{"compound": "H2O adsorbed on Ru(0001) precovered with 1.3 dmpd per nm²", "system": "1.59 nm² cell, dmpd: 2,4-dimethylpentadienyl", "method": "r2SCAN+rVV10//rev-vdW-DF2", "remark": "the same calculation in rev-vdW-DF2 missed its lab check on clean surfaces; the clean surface's cell may differ in width", "change in adsorption energy from the clean surface (positive if weaker) [eV]": 0.10}